Calculated properties

We ran DFT-LDA on PbGe3O8 [C2/m] and found that its effective mass of electrons is 0.18 mₑ.
We ran HSE06+BSE on rhombohedral YBO₃ (yttrium orthoborate) [R3̄c, no. 167] and found that its binding energy of the lowest zero-momentum exciton is 0.915 eV, its energy of the first bright exciton is 6.165 eV, its reflectance at 589 nm is 9.199 % and its index of refraction at 589 nm is 1.871.
When tetragonal AlSe (aluminium monoselenide) [I4/mmm, no. 139] (cell parameters taken from InSe) is calculated with MS0, the computed lowest direct bandgap is 1.131 eV.
When tetragonal DyMoO₄ [I4₁/amd, no. 141] is calculated with MACE-MPA-0 (machine-learned potential), the modulus of rigidity (Hill average) is 23.06 GPa, the Young's modulus (Voigt–Reuss–Hill average) is 64.95 GPa, the elastic stiffness constant C11 is 128.6 GPa, the elastic stiffness constant C12 is 112.5 GPa, the elastic stiffness constant C13 is 85.41 GPa and the elastic stiffness constant C33 is 266.1 GPa.
We ran r²SCAN+D4 on C8H6Cl4 [P-1] (on the lattice of C8H6Br4) (remark: doubtful) and found that its harmonic mean of the directional hole effective masses is 4.338 mₑ.
When Ca2Au2Ag3 [C2/m] is calculated with optB86b-vdW, the computed energy gap is 0.0 eV.
We ran r²SCAN-L on tetragonal Ba₂In₂P₂O [I4/mmm, no. 139] and found that its DOS near EF (about ±0.2 eV) is 0.501 states/eV per atom.
When monoclinic K₂PbSnGeTe₄ [Cm, no. 8] is calculated with mBEEF, the median optical excitation energy is 3.259 eV.
When Ti4CoAu [P4/mmm] is calculated with DFT (r2SCAN), the theoretical density is 7.891 g/cm^3, the mean NN distance is 2.708 angstrom, the cell parameter a is 2.988 angstrom, the unit-cell edge length c is 10.55 angstrom and the mean Co-site bond distance (CN = 8) is 2.591 angstrom.
When orthorhombic Pb₄SSe₂Te [Cmmm, no. 65] is calculated with GFN1-xTB (tight binding), the energy relative to the ordered P2/m structure is -42.76 meV atom⁻¹.
When trigonal Mg₄ZnHgAs₄ [P3m1, no. 156] is calculated with hybrid DFT (HSE06), the computed lowest direct bandgap is 0.823 eV and the median optical excitation energy is 3.993 eV.
We ran TASK on BaSrZrS4 [I4mm] and found that its harmonic mean of the directional hole effective masses is 0.936 mₑ.